Simulation summary

Q: What does HSE12 give for AsOF (P21)?
A: The calculated band gap is 5.43 eV.

Q: What does HISS give for Co3NiAl6 (Amm2) (on the lattice of Ru3NiAl6)?
A: The calculated band gap is 0.00 eV.

Q: What does HSE12 give for AgCNSe (#58) (-1.2% biaxial strain in the (010) plane)?
A: The calculated band gap is 3.49 eV.

Task: estimate the r2SCAN+SOC result for W6Cu7 (#166).
Answer: calculated band gap 0.00 eV

Q: What does DFT (LDA) give for CO2 (R-3c)?
A: The calculated band gap is 6.48 eV.

Task: estimate the PBEsol+U result for BaTiSn2O6 (P4mm).
Answer: calculated band gap 1.56 eV

Q: What does DFT (PBEsol) give for Cu2Al9 (#14) (+2.25% shear strain between [010] and [100])?
A: The calculated band gap is 0.00 eV.

Q: What does DFT (LDA) give for Mn2PdNiSb2 (#160)?
A: The calculated band gap is 0.00 eV.

Q: What does rVV10 give for C4S6 (#14)?
A: The calculated band gap is 1.34 eV.

Q: What does hybrid DFT (HSE06) give for B5AlN4P2 (#146) (-1% biaxial strain in the (0001) plane)?
A: The calculated band gap is 3.19 eV.

Q: What does hybrid DFT (HSE06) give for AgHf2N3 (#164)?
A: The calculated band gap is 2.93 eV.

Task: estimate the DD-r2SCANH result for ZnSiO3 (Pmma).
Answer: calculated band gap 6.25 eV

Q: What does HSE06+D3(BJ) give for C14H8S6 (#14) (at 2 GPa)?
A: The calculated band gap is 1.51 eV.

Q: What does TASK give for ordered GeTe0.5S1.5 (#5) (+0.5% uniaxial strain along [010])?
A: The calculated band gap is 2.49 eV.

Task: estimate the DFT (r2SCAN) result for Hf3CoNi2Si3 (#156).
Answer: calculated band gap 0.00 eV

Q: What does DFT (LDA) give for NbPt2S4Se2 (#12) (at 6 GPa)?
A: The calculated band gap is 0.00 eV.